Computed values

When arsenic trichloride (AsCl₃) [R3̄, No. 148] (pressure: 3 GPa) is calculated with r2SCAN+D3(BJ), the lowest zone-centre optic mode frequency (negative when imaginary) is 71.37 cm^-1. We ran SevenNet-0 (machine-learned potential) on Ru₃Ag₂Cu₂ [I4mm, No. 107] and found that its lowest zone-centre optic mode frequency (negative when imaginary) is 43.18 cm^-1. When Ba2AgB2Se6 [C2/m] is calculated with MACE-MPA-0 (machine-learned potential), the lowest zone-centre optic mode frequency (negative when imaginary) is 33.39 cm^-1. When Cs2La2SSe3 [P3m1] is calculated with PBEsol, the lowest zone-centre optic mode frequency (negative when imaginary) is 32.52 cm^-1. When GePBr [P6₃mc, No. 186] is calculated with rev-vdW-DF2, the lowest zone-centre optic mode frequency (negative when imaginary) is -64.61 cm^-1. When beta-krypton difluoride [P4₂/mnm, No. 136] (pressure: 4 GPa) is calculated with r2SCAN+D3(BJ), the lowest zone-centre optic mode frequency (negative when imaginary) is 36.89 cm^-1. When Cs₂LiTiCl₆ [P3̄m1, No. 164] is calculated with SevenNet-0 (machine-learned potential), the lowest zone-centre optic mode frequency (negative when imaginary) is 26.10 cm^-1. We ran MACE-MPA-0 (machine-learned potential) on Pt₂Pd₂Ni₅ [C2/m, No. 12] and found that its lowest zone-centre optic mode frequency (negative when imaginary) is 92.38 cm^-1. We ran GFN1-xTB (tight binding) on SnGeSi₄N₈ [I4̄, No. 82] and found that its lowest zone-centre optic mode frequency (negative when imaginary) is 110.3 cm^-1. When cobalt metaphosphate (CoP₂O₆) [P3̄1m, No. 162] is calculated with SevenNet-l3i5 (machine-learned potential) (remark: not the ground state), the lowest zone-centre optic mode frequency (negative when imaginary) is 166.0 cm^-1. We ran r²SCAN on Ni₇Au₂ [P6̄2m, No. 189] and found that its lowest zone-centre optic mode frequency (negative when imaginary) is 43.19 cm^-1. When Nb₅Ta [P6̄2m, No. 189] is calculated with PBEsol, the lowest zone-centre optic mode frequency (negative when imaginary) is -75.60 cm^-1.